First-principles data

With PBE0-D3(BJ), we obtain for gaseous GaCl3(thf) (thf: tetrahydrofuran) a shortest Ga–Cl bond distance between the central atom and a ligand of 2.137 Å, a longest gallium-chlorine distance from centre to ligand of 2.153 Å, a central-atom-to-ligand Ga-O distance of 2.003 Å, an intrinsic atomic orbital charge on the central Ga of 0.81 e and a net Bader charge on the Ga center of 1.71 e.
With ωB97X-D3(BJ), we obtain for gaseous GaCl3(PH3)⁺ (doublet, in loosely held pieces, cation of: trichloro(phosphine)gallium) (remark: DFT may falsely share the charge between the ion's pieces) a shortest d(Ga–Cl) of 2.065 Å and an internuclear separation R(Ga–P) of 3.631 Å.
Calculations on gaseous GaCl3(AsH3)⁺ (doublet, in loosely held pieces, cation of: (arsine)trichlorogallium) with ωB97X-D3(BJ) (remark: DFT may falsely share the charge between the ion's pieces) yield a shortest d(Ga–Cl) of 2.066 Å and an internuclear separation R(Ga–As) of 3.715 Å.
Calculations on gaseous GaCl3(NCMe)⁺ (doublet, cation of: (acetonitrile)trichlorogallium) with ωB97X-D3(BJ) yield a shortest centre–ligand Ga–Cl bond distance of 2.078 Å, a maximum Ga–Cl distance (central atom to ligand) of 2.217 Å, an internuclear separation R(Ga–N) of 1.961 Å, a smallest ∠(Cl–Ga–Cl) of 74 degrees, a maximum bond angle θ(Cl-Ga-Cl) of 127 degrees and a min ∠Cl-Ga-N of 106 degrees.
With PBE0-D3(BJ), we obtain for gaseous GaCl3(SMe2) a shortest Ga–Cl bond distance between the central atom and a ligand of 2.145 Å, a longest gallium-chlorine distance from centre to ligand of 2.161 Å, a central-atom-to-ligand Ga-S distance of 2.408 Å, an intrinsic atomic orbital charge on the central Ga of 0.67 e and a net Bader charge on the Ga center of 1.60 e.
Calculations on gaseous GaCl3(OH2)⁺ (doublet, cation of: aquatrichlorogallium) with ωB97X-D3(BJ) yield a shortest centre–ligand Ga–Cl bond distance of 2.071 Å, a maximum Ga–Cl distance (central atom to ligand) of 2.204 Å, an internuclear separation R(Ga–O) of 1.971 Å, a smallest ∠(Cl–Ga–Cl) of 75 degrees, a maximum bond angle θ(Cl-Ga-Cl) of 132 degrees and a min ∠Cl-Ga-O of 104 degrees.